## hexagonal La2O3 [P-3m1], Al on La's site next to Y on La's site, charge -1, spin 1/2, about Cs symmetry, nucleus: La with 7 O at 2.41 to 2.94 Å, 3.64 Å from the atom with the most spin, mean of 2 alike
r2SCAN on HSE06 geometries results
remark: the isotropic part lacks core polarization
isotropic HFCC for lanthanum-139: 21.1 MHz
axial component T of the ¹³⁹La A-tensor (A∥ = a_iso + 2T): 7.84 MHz